Simulation summary

[RPBE at r2SCAN's lattice] diamond cubic elemental silicon [Fd-3m, #227], nitrogen–carbon defect pair (N_i–C_i), charge -1, Cs symmetry, local vibrational mode: the highest of 6, mainly a stretch of Si-C: harmonic vibrational frequency (64-site supercell, single k-point) = 1130 cm⁻¹